Computed values

a-InGaZnO4 (low density, 4.75 g/cc), Zn atom (neighbours O at 1.89, 1.91 and 1.93 Å; nearest metal In at 3.22 Å; 3.29 Å from the defect) at interstitial H (charge +1; as a hydroxyl; nearest metals Zn at 2.4 Å, Ga at 2.5 Å, Zn at 2.7 Å, Zn at 3.3 Å and Zn at 3.3 Å); r²SCAN (remark: such values missed their lab check; a learned potential made the glass; includes a lasting rearrangement of the glass); quadrupole coupling C_Q of ⁶⁷Zn: 49.8 MHz; field-gradient asymmetry η: 0.18
a-Ga-Zn-O (cation ratio Ga:Zn = 1:2), Zn atom (bonded to 4 O at 1.92 to 2.08 Å), defect-free quenched configuration #1; r²SCAN with semicore states (remark: such values missed their lab check; a learned potential made the glass); quadrupole coupling C_Q of ⁶⁷Zn: 23.5 MHz
a-In-Zn-O (cation ratio In:Zn = 1:5), Zn atom (bonded to 4 O; 3.96 Å from the defect) at an O vacancy holding two H (charge +2; as one H on metal and a hydroxyl; the missing O was bonded to 3 In; nearest metals In at 2.1 Å, In at 2.2 Å, In at 2.9 Å, Zn at 3.5 Å and In at 3.6 Å); HSE06 on r²SCAN geometries (remark: such values missed their lab check; a learned potential made the glass); quadrupole coupling C_Q of ⁶⁷Zn: -5.0 MHz
amorphous oxide with a metal composition of In:Ga:Zn = 1:1:2, Zn atom (bonded to 5 O at 1.92 to 2.44 Å), defect-free quenched configuration #2; LAK on r²SCAN geometries (remark: such values missed their lab check; a learned potential made the glass); quadrupole coupling C_Q of ⁶⁷Zn: 21.7 MHz
amorphous In-Ga-Zn oxide (In:Ga:Zn = 1:3:6), Zn atom (bonded to 3 O; 2.50 Å from the defect) at interstitial H (charge -1; as a hydroxyl; nearest metals Zn at 2.5 Å, Zn at 2.5 Å, Zn at 2.6 Å, Zn at 2.8 Å and Zn at 3.0 Å); LAK on r²SCAN geometries (remark: such values missed their lab check; a learned potential made the glass; it may ionize in a larger cell; metals trap two of the electrons, and in HSE06 such forms are almost never as stable as charge +1); quadrupole coupling C_Q of ⁶⁷Zn: 18.6 MHz
a-In-Zn-O (cation ratio In:Zn = 1:1), Zn atom (bonded to 4 O at 1.93 to 1.98 Å) (the lower in coupling of 2 such), defect-free quenched configuration #3; LAK on r²SCAN geometries (remark: such values missed their lab check; a learned potential made the glass); quadrupole coupling C_Q of ⁶⁷Zn: 19.5 MHz
a-Ga-Zn-O (cation ratio Ga:Zn = 1:5), Zn atom (with a share of the trapped electrons; neighbours O at 1.96 and 2.05 Å; nearest metal Zn at 2.41 Å; 4.02 Å from the defect) at interstitial H (charge -1; as a hydroxyl; nearest metals Zn at 2.4 Å, Zn at 2.4 Å, Zn at 2.6 Å, Zn at 2.6 Å and Zn at 2.7 Å); r²SCAN (remark: such values missed their lab check; a learned potential made the glass; metals trap two of the electrons, and in HSE06 such forms are almost never as stable as charge +1; includes a lasting rearrangement of the glass; the sign means little, as η is near 1); quadrupole coupling C_Q of ⁶⁷Zn: 38.8 MHz; field-gradient asymmetry η: 0.87
amorphous Ga-Zn oxide (Ga:Zn = 1:1), Zn atom (bonded to 4 O; 3.88 Å from the defect) at interstitial H (charge +1; as a hydroxyl; nearest metals Ga at 2.4 Å, Ga at 2.4 Å, Ga at 2.9 Å, Ga at 3.1 Å and Ga at 3.7 Å); HSE06 on r²SCAN geometries (remark: such values missed their lab check; a learned potential made the glass); quadrupole coupling C_Q of ⁶⁷Zn: -31.0 MHz
amorphous oxide with a metal composition of In:Ga:Zn = 10:1:1, Zn atom (bonded to 4 O at 1.98 to 2.15 Å), defect-free quenched configuration #1; r²SCAN (remark: such values missed their lab check; a learned potential made the glass); quadrupole coupling C_Q of ⁶⁷Zn: 24.4 MHz; field-gradient asymmetry η: 0.07
a-In-Zn-O (cation ratio In:Zn = 1:3), Zn atom (bonded to 4 O; 2.76 Å from the defect) at an O vacancy (charge +2; the missing O was bonded to 2 In and 1 Zn; nearest metals In at 2.3 Å, Zn at 2.3 Å, In at 2.7 Å, Zn at 2.8 Å and Zn at 2.9 Å); r²SCAN (remark: such values missed their lab check; a learned potential made the glass); quadrupole coupling C_Q of ⁶⁷Zn: 17.9 MHz; field-gradient asymmetry η: 0.44
amorphous oxide with a metal composition of In:Ga:Zn = 1:1:4, Zn atom (with a share of the trapped electrons; neighbours O at 1.96 and 1.97 Å; nearest metal Zn at 2.42 Å; 1.66 Å from the defect) at an O vacancy holding one H (charge -1; as H on metal; the missing O was bonded to 4 Zn; nearest metals Zn at 1.5 Å, Zn at 1.7 Å, In at 2.1 Å, Zn at 2.7 Å and Zn at 3.3 Å); HSE06 on r²SCAN geometries (remark: such values missed their lab check; a learned potential made the glass; it may ionize in a larger cell; metals trap two of the electrons, and in HSE06 such forms are almost never as stable as charge +1); quadrupole coupling C_Q of ⁶⁷Zn: 38.8 MHz; field-gradient asymmetry η: 0.35
amorphous oxide with a metal composition of In:Ga:Zn = 3:1:1, Zn atom (bonded to 5 O; 3.14 Å from the defect) at an O vacancy holding two H (charge +2; as one H on metal and a hydroxyl; the missing O was bonded to 2 In and 2 Zn; nearest metals In at 2.0 Å, Zn at 2.2 Å, In at 2.4 Å, Zn at 2.7 Å and Zn at 3.1 Å); HSE06 on r²SCAN geometries (remark: such values missed their lab check; a learned potential made the glass); quadrupole coupling C_Q of ⁶⁷Zn: -27.4 MHz
amorphous oxide with a metal composition of In:Ga:Zn = 2:2:1, Zn atom (bonded to 4 O; 2.55 Å from the defect) at interstitial H (charge -1; as a hydroxyl; nearest metals Zn at 2.4 Å, Zn at 2.5 Å, In at 2.8 Å, In at 2.9 Å and In at 2.9 Å); LAK on r²SCAN geometries (remark: such values missed their lab check; a learned potential made the glass; metals trap two of the electrons, and in HSE06 such forms are almost never as stable as charge +1; includes a lasting rearrangement of the glass); quadrupole coupling C_Q of ⁶⁷Zn: 34.9 MHz
amorphous oxide with a metal composition of In:Ga:Zn = 1:3:2, Zn atom (bonded to 5 O at 2.02 to 2.37 Å), defect-free quenched configuration #5; HSE06 on r²SCAN geometries (remark: such values missed their lab check; a learned potential made the glass); quadrupole coupling C_Q of ⁶⁷Zn: 19.4 MHz
amorphous oxide with a metal composition of In:Ga:Zn = 3:1:2, Zn atom (bonded to 4 O; 3.41 Å from the defect) at an O vacancy holding one H (charge +1; as H on metal; the missing O was bonded to 1 In and 3 Zn; nearest metals Zn at 2.0 Å, In at 2.1 Å, Zn at 2.4 Å, Zn at 2.5 Å and Zn at 3.4 Å); HSE06 on r²SCAN geometries (remark: such values missed their lab check; a learned potential made the glass); quadrupole coupling C_Q of ⁶⁷Zn: 26.7 MHz
amorphous oxide with a metal composition of In:Ga:Zn = 2:1:3, Zn atom (bonded to 4 O at 1.93 to 1.99 Å), defect-free quenched configuration #1; r²SCAN with semicore states (remark: such values missed their lab check; a learned potential made the glass); quadrupole coupling C_Q of ⁶⁷Zn: -14.6 MHz
amorphous oxide with a metal composition of In:Ga:Zn = 4:2:3, Zn atom (bonded to 4 O at 1.94 to 2.12 Å), defect-free quenched configuration #2; LAK on r²SCAN geometries (remark: such values missed their lab check; a learned potential made the glass); quadrupole coupling C_Q of ⁶⁷Zn: 30.6 MHz
amorphous oxide with a metal composition of In:Ga:Zn = 5:1:6, Zn atom (bonded to 4 O; 3.05 Å from the defect) at an O vacancy (charge +2; the missing O was bonded to 2 In and 1 Zn; nearest metals Zn at 2.1 Å, In at 2.4 Å, In at 2.4 Å, Zn at 3.0 Å and In at 3.3 Å); HSE06 on r²SCAN geometries (remark: such values missed their lab check; a learned potential made the glass; includes a lasting rearrangement of the glass); quadrupole coupling C_Q of ⁶⁷Zn: 8.1 MHz
amorphous oxide with a metal composition of In:Ga:Zn = 5:1:3, Zn atom (bonded to 4 O at 1.91 to 2.07 Å), defect-free quenched configuration #4; LAK on r²SCAN geometries (remark: such values missed their lab check; a learned potential made the glass); quadrupole coupling C_Q of ⁶⁷Zn: 18.1 MHz
amorphous oxide with a metal composition of In:Ga:Zn = 2:1:2, Zn atom (neighbours O at 1.93, 1.97 and 2.01 Å; H at 1.62 Å; nearest metal Zn at 3.00 Å; 1.62 Å from the defect) at interstitial H (charge -1; as H on metal; nearest metals Zn at 1.6 Å, In at 2.1 Å, Zn at 2.5 Å, Ga at 2.5 Å and Zn at 3.2 Å); HSE06 on r²SCAN geometries (remark: such values missed their lab check; a learned potential made the glass; usually not the lowest form at this charge; includes a lasting rearrangement of the glass); quadrupole coupling C_Q of ⁶⁷Zn: 20.0 MHz; field-gradient asymmetry η: 0.68